{"formula": "gas-phase oxidative addition Rh(MeCp) + GeH4 → RhH(GeH3)(MeCp)", "xc": "ωB97X-D3(BJ)", "remark": "a species has a lower, rearranged form; a species has a lower isomer", "Hirshfeld charge on the Rh in the product [e]": 0.24}